1. rhombohedral InBiTe2 (No. 160): r²SCAN calculated smallest direct gap 0.571 eV